Calculated properties

Within LDA, Al1 N5 Sb4 (space group I-4m2, #119) is found to have an atomic volume of 15.9 A^3/atom.
Within r2SCAN, Ba2 F5 (space group Ibam, #72) is found to have a formation energy per atom of -3.54 eV atom⁻¹.